According to r²SCAN, Y₂AuIn (#123) has an enthalpy of formation of -0.77 eV/atom.